We ran PBEsol on a slab cut parallel to the (0001) plane of Te (~8 Å thick, outermost Te replaced by Se) and found that its separation of the outermost nuclei along the surface normal is 4.666 Å.

When a (111) film of Au (about 12 Å thick, with Ni for the outermost Au) is calculated with PBEsol (remark: doubtful), the separation of the outermost nuclei along the surface normal is 8.726 Å.

When a neutral Ge-on-Zn antisite in a sheet of ZnGeCl6 (32-atom cell) is calculated with PBE, the separation of the outermost nuclei along the surface normal is 2.828 Å, the mean outward NN displacement Δr around the defect is 0.169 Å and the largest displacement of a host atom is 0.179 Å.

We ran PBEsol on a neutral Sn vacancy (V<sub>Sn</sub>) in a sheet of tin platinum selenide SnPtSe<sub>4</sub> (in-plane strain ε<sub>xx</sub> = ε<sub>yy</sub> = -2%, 36 atoms per cell) and found that its separation of the outermost nuclei along the surface normal is 3.021 Å, its mean outward NN displacement Δr around the defect is -0.203 Å and its largest displacement of a host atom is 0.552 Å.

We ran PBEsol on a slab cut parallel to the (010) plane of ZrSiN<sub>2</sub>F<sub>2</sub> (thickness t ≈ 7 Å (ordered-cell indices), H substitution at the outermost F sites) and found that its separation of the outermost nuclei along the surface normal is 7.152 Å and its substituent–host NN distance in the slab is 1.604 Å.

We ran PBE on a (001) film of NiH (about 9 Å thick, with Li for the outermost Ni) and found that its separation of the outermost nuclei along the surface normal is 7.424 Å and its substituent–host NN distance in the slab is 1.865 Å.

When a S substitutional on Cl (S<sub>Cl</sub>) in a sheet of ordered VCl<sub>1.5</sub>Br<sub>1.5</sub> (x_S = 8.33%) is calculated with r2SCAN, the separation of the outermost nuclei along the surface normal is 2.879 Å and the avg. dopant–NN distance (2 neighbors) is 2.236 Å.

We ran PBE on a neutral Mo vacancy (V<sub>Mo</sub>) in a sheet of molybdenum telluride MoTe<sub>2</sub> (36 atoms/cell) and found that its separation of the outermost nuclei along the surface normal is 4.176 Å, its mean outward NN displacement Δr around the defect is -0.024 Å and its largest displacement of a host atom is 0.446 Å.